Computed values

Crystal & Symmetry & Theory & Remark & Mixing energy relative to Cs$_{5}$CuBi$_{2}$ and K$_{5}$CuBi$_{2}$ in the R$\bar{3}$m structure [meV/atom] \\
\hline
Bi$_{2}$CuK$_{3}$Cs$_{2}$ & R3m, no. 160 & r2SCANh & doubtful: it includes the strain energy of another functional's geometry & -12.90 \\